Computed values

[LDA] fcc Zr (110) surface, 7.9 Å film (remark: doubtful: it includes the strain energy of another functional's geometry): E_surf = 1.89 J m-2 [observed: Zr (α (hcp), P63/mmc): mean surface energy = 1.9 J/m²]
[MACE-MPA-0 (machine-learned potential)] CrAl12 (space group Im-3), (001) surface, 3.7 Å film: E_surf = 1.12 J m-2
[HSE06] Fe2Si3 (space group P-3m1): mean density of states in a window of roughly ±0.4 eV centred on EF = 0.458 states/eV per atom
[PBEsol] Co5Mo (space group No. 189): isotropic aggregate VS = 3.630 km/s, θD^el = 544.5 K